Calculated properties

Formula	Symmetry	Theory	E_f [eV per atom]
rhombohedral KTlZr₂Te₄	R3̄m	r²SCAN	-1.0
Ba4As2O	I4mm	r2SCAN+rVV10	-1.8